First-principles data

According to HLE17, MnGeO3 (space group Pmma) (remark: not the ground state) has a magnetization M of 1.00 μB/atom. According to HSE06, NiPd2Sc3 (space group P4/mmm, no. 123) has a mean atomic volume of 17.2 Å³/atom.